Formula & Space group & System & measured & Method & Result \\
\hline
HfMoO5 & Cm & - & - & r²SCAN & a 13.12 Å; unit cell dimension b 3.832 Å; lattice constant c 3.946 Å; density ρ 5.932 g/cm3; mean nearest-neighbour (NN) spacing 1.874 Å; conventional-cell β 90.47 ° \\
HfPtS$_{4}$ & P2/m & 2D sheet, 3L & - & PBE+D3(BJ) & cleavage energy 0.35 J/m² \\
Sr$_{2}$HfZrO$_{6}$ & I4/m & nitrogen incorporated on the oxygen sublattice (N$_{\mathrm{O}}$) (2-fold site), 1 out of 18 & - & r2SCAN+D3(BJ) & total magnetic moment per cell 1 Bohr magnetons; max. atomic spin moment m$_{s}$ 0.634 Bohr magnetons \\
PtNiSi$_{2}$ & P4mm & - & - & r²SCAN & DOS near E$_{F}$ (about ±0.4 eV) 0.257 states/eV per atom \\
Zr$_{3}$CN$_{2}$ & P$\bar{3}$m1 & tantalum incorporated on the zirconium sublattice (Ta$_{\mathrm{Zr}}$) (next to 6 N), 1 out of 12 & - & GGA-PBEsol & substitution energy 1.75 eV \\
Sc4AlN5 & C2/m & - & - & GGA-PBE & cell volume per atom 11.0 Å3/atom \\
Sr (strontium) & - & thin (10$\bar{1}$0)-oriented layer, thickness: approx. 7 Å & - & vdW-DF2 & WF 1.23 eV \\
Sc2InGaO6 & P-3m1 & (10-10) surface, 11.7 Å film & - & rSCAN & EA 3.19 eV \\
GaAlSb$_{2}$ & R3m & (11$\bar{2}$0) surface, 4.3-Å-thick slab & - & LDA & ionization energy 5.16 eV \\
zincblende aluminium antimonide & - & - & electron mass = 0.39 m_e (zincblende, X minimum) & GGA-PBEsol & effective mass of electrons 0.33 m0 \\
α-gallium sesquioxide & R$\bar{3}$c & (0001) surface, 4.5-Å-thick slab & - & HSE06@PBE & ionization energy 7.48 eV \\
LaNiBN & P4/nmm & (100) surface, 5.6-Å-thick slab & bulk LaNiBN (P4/nmm): band gap = 0 eV (a metal, no gap) & GGA-PBE & calculated VBM–CBM gap 0.00 eV \\